First-principles data

With r²SCAN+rVV10, we obtain for As4CdIn2Sn (space group No. 82) a magnetic moment of 0.0 μB per atom.